{"formula": "Nb", "sg": "Im3̄m", "case": "unsupported (110) film with a thickness of 1.17 nm, made, 5 atomic layers", "xc": "r2SCAN", "remark": "not checked against measurements", "excess energy over the bulk crystal (0 K) [eV/atom]": 0.428, "excess energy per nominal surface area (0 K) [J/m²]": 2.20}
{"formula": "β-Si3N4", "sg": "P63/m", "case": "Sn on Si's site, charge 0, atom: N with 2 Si at 1.70 Å and 1 Sn at 1.97 Å, 2.0 Å from the defect", "xc": "r2SCAN", "Bader charge of N (ground state) [e]": -2.08, "change in the Bader charge of N (from the perfect crystal) [e]": 0.23}